DFT results

LiAgI2O6 in No. 143 was studied in PBE+D3(BJ) (remark: doubtful: it includes the strain energy of another functional's geometry), where its excess enthalpy over a mechanical mixture of P63 LiIO3 and P63 AgIO3 equals 41.05 meV atom⁻¹.